{"formula": "NiSe", "sg": "P42/mmc", "case": "-3% uniaxial strain along [001]", "xc": "DFT (LDA)", "average vF [10⁵ m/s]": 2.369}
{"formula": "Pt2Ni2SiGe3", "sg": "Pm", "case": "uniaxial strain ε = +2.4% along [010]", "xc": "DFT-PBEsol", "atomic volume [A^3/atom]": 14.8}
{"formula": "Au2Cu", "sg": "P63/mmc", "xc": "DFT (LDA)", "DOS within ~0.2 eV of EF [states/eV per atom]": 0.290}
{"formula": "ReFeAs", "sg": "P-62m", "case": "at 5 GPa", "xc": "DFT-PBE", "atomic volume [A^3/atom]": 12.9}
{"formula": "Sc2AlGa2N5", "sg": "R3m", "xc": "LAK", "remark": "doubtful: it includes the strain energy of another functional's geometry", "ΔEf [eV atom⁻¹]": -1.11}
{"formula": "SeMoO6", "case": "2D form, lattice fixed to that of WMoO6", "xc": "DFT-PBEsol", "mean NN distance [Å]": 1.744, "out-of-plane distance between the outermost atoms [Å]": 6.418, "Se-site bond length averaged over the 5 nearest neighbours [Å]": 1.920}
{"formula": "Ca6Cr5O15", "sg": "P1", "xc": "PBE+U", "cell parameter a [Å]": 6.835, "b-axis lattice constant [Å]": 6.855, "unit-cell parameter c [Å]": 6.877}
{"formula": "ordered SnS0.25Se0.75", "sg": "Pmm2", "xc": "rev-vdW-DF2", "ΔEf [eV atom⁻¹]": -0.49}
{"formula": "H2NiO2", "sg": "P-3m1", "case": "+0.75% biaxial strain in the (0001) plane", "xc": "rev-vdW-DF2", "lowest Γ-point phonon frequency excluding acoustic modes (imaginary reported as negative) [cm^-1]": 311.6}
{"formula": "Ti4CrMoN6", "sg": "C2/m", "xc": "DFT-PBE", "magnetic moment [Bohr magnetons per atom]": 0.18}
{"formula": "TiMo2Si2C5", "sg": "R3m", "xc": "SevenNet-0 (machine-learned potential)", "lowest Γ-point phonon frequency excluding acoustic modes (imaginary reported as negative) [cm^-1]": 42.46}
{"formula": "TaMn2B6", "sg": "P6/mmm", "xc": "MACE-MPA-0 (machine-learned potential)", "shear modulus (VRH average) [GPa]": 170.8, "modulus of elasticity (Hill average) [GPa]": 414.3, "C11 [GPa]": 594.4, "C12 [GPa]": 173.4, "C13 [GPa]": 135.6, "C33 [GPa]": 264.9}
{"formula": "In2Te3", "case": "2D form, ε_biax = +2.25% in plane", "xc": "DFT (LDA)", "strain energy per atom [meV/atom]": 7.757, "mean in-plane stress (σxx + σyy)/2 (negative in compression) [N/m]": 1.778}
{"formula": "Cd2MnO4", "sg": "I41/acd", "xc": "PBE+U", "magnetic moment [Bohr magnetons per atom]": 0.43}
{"formula": "Ta3SnS8", "sg": "Imm2", "xc": "DFT (LDA)", "DOS within ~0.4 eV of EF [states/eV per atom]": 0.525}
{"formula": "MgBeZn2S4", "sg": "R3m", "xc": "PET-MAD-S 1.6 (machine-learned potential)", "remark": "without LO-TO splitting", "maximum zone-center phonon frequency (no LO-TO splitting) [cm^-1]": 612}